Simulation summary

* B-niobia, yttrium atom occupying a niobium lattice site, 25% Y doping: r²SCAN calculated widest gap near the Fermi level 2.004 eV, calculated gap between filled and empty levels 0.942 eV; vs experiment: Nb2O5 (phase not stated): band gap = 3.4 eV (n-type)
* double perovskite Ba2InO6Sb, mercury atom occupying an indium lattice site, sublattice concentration 1/4: GAM (remark: doubtful) calculated widest gap near the Fermi level 1.059 eV
* tetragonal strontium hafnate, rubidium atom occupying a strontium lattice site, sublattice concentration 1/8: RS-DDH (remark: doubtful: the k-mesh, or the interpolation on it, may be too coarse) calculated widest gap near the Fermi level 5.683 eV; vs experiment: undoped SrHfO3 (cubic perovskite, Pm-3m): band gap = 6.1 eV
* AlIn3N8Sc4 [Pm], neutral antisite aluminum on the indium sublattice (site 2 of 3), 32-atom host supercell: HSE calculated widest gap near the Fermi level 2.187 eV, calculated gap between filled and empty levels 2.187 eV
* Rb2K2OBr2 [I4/mmm], neutral O vacancy, 35-atom cell: HSE calculated widest gap near the Fermi level 1.558 eV
* GaIn2Se3 [C2/m]: r²SCAN+D3(BJ) calculated widest gap near the Fermi level 1.340 eV, calculated gap between filled and empty levels 1.340 eV
* In3Ga5Se5S3 [P3m1]: B1WC calculated widest gap near the Fermi level 1.589 eV, calculated gap between filled and empty levels 1.589 eV
* Cd2Mg2S3Se [P3m1], iodine atom occupying a sulfur lattice site (site 2 of 3), sublattice concentration 1/12: PBEsol+D3 calculated widest gap near the Fermi level 1.154 eV, calculated gap between filled and empty levels 0.000 eV
* O6PbSrTe [P312], neutral native oxygen interstitial, 27-atom host supercell: evGW0@r²SCAN calculated widest gap near the Fermi level 3.267 eV, calculated gap between filled and empty levels 3.267 eV
* YLu2TaO7 [Cmcm], Cd substituting for Lu, 1 in 8: CAM-B3LYP (remark: doubtful) calculated widest gap near the Fermi level 4.882 eV
* Sr6S5Se [C2/m]: DD-r²SCANH calculated widest gap near the Fermi level 4.251 eV, calculated gap between filled and empty levels 4.251 eV
* PtS3Se5Sn3 [P3m1], indium atom occupying a tin lattice site (site 2 of 3), sublattice concentration 1/9: HSE calculated widest gap near the Fermi level 0.568 eV, calculated gap between filled and empty levels 0.000 eV